Calculated properties

Calculations on the band of the rock of CH3 bonded to C (mixed with the C-C stretch of CH3 bonded to C; the 3rd highest in wavenumber of 4 such; 2 modes per cell) at the reacting site after the step N-H* + Hf(NEtMe)4 → N-Hf(NEtMe)3* + HNEtMe on (101) surface of α-cristobalite SiO2 with 4.9 NH2 groups per nm² (cell area 1.6 nm²) with rev-vdW-DF2 (remark: not checked against measurements; one of several forms of this termination; the product may have lower forms) yield an absolute IR intensity A per cell (E-field perpendicular to the surface) of 16 km/mol.
With rev-vdW-DF2, we obtain for the band of the Hf-N stretch of NH bonded to Hf and Si (mixed with the skeletal bend at Si bonded to N and three Si; one mode per cell) at the reacting site after the step N-H* + HfCl4 → N-HfCl3* + HCl on silicon (100)-(2×1) surface with one NH2 group and one hydrogen atom per dimer and the groups lined up on one side of the row (cell area 1.2 nm²) (remark: not checked against measurements; the product may have lower forms) an absolute IR intensity A per cell (E-field perpendicular to the surface) of 0.1 km/mol.
Calculations on the band of the C-H stretch of CH3 bonded to Si (one mode per cell) at the reacting site after the step SiMe3(NMe2) → SiMe3* + NMe2* on bare α-Al2O3(0001) (1.4 nm² cell) with r²SCAN+rVV10 (remark: not checked against measurements; the product may have lower forms) yield an absolute IR intensity A per cell (E-field perpendicular to the surface) of 0.4 km/mol.
Calculations on the band of the C-C stretch of CH3 bonded to C (mixed with the rock of CH3 bonded to C; one mode per cell) at the reacting site after the step N-H* + Hf(NEtMe)4 → N-Hf(NEtMe)3* + HNEtMe on β-Si3N4(0001) surface terminated with 6.0 NH2 and 6.0 NH per nm² (cell area 1.5 nm²) with r²SCAN+rVV10 (remark: not checked against measurements; the product may have lower forms) yield an absolute IR intensity A per cell (E-field perpendicular to the surface) of 1.3 km/mol.
Calculations on the band of the scissor of NH2 bonded to Al (2 modes per cell) at the reacting site after the step N-H* + Hf(NMe2)4 → N-Hf(NMe2)3* + HNMe2 on AlN(10-10), with one NH2 on each top Al and one H on each top N (0.9 nm² cell) with PBEsol (remark: not checked against measurements; the product may have lower forms) yield an absolute IR intensity A per cell (E-field perpendicular to the surface) of 14 km/mol.
Calculations on the band of the Si-O stretch of O bonded to Hf and Si (mixed with the skeletal bend at Si bonded to three C and O; bend of OH bonded to two Hf; one mode per cell) at the reacting site after the step O-H* + SiMe3Cl → O-SiMe3* + HCl on OH-covered monoclinic HfO2(-111) (2.3 terminal OH nm⁻², 2.3 bridging OH nm⁻²) (cell area 1.3 nm²) with rev-vdW-DF2 (remark: not checked against measurements; the product may have lower forms) yield an absolute IR intensity A per cell (E-field perpendicular to the surface) of 230 km/mol.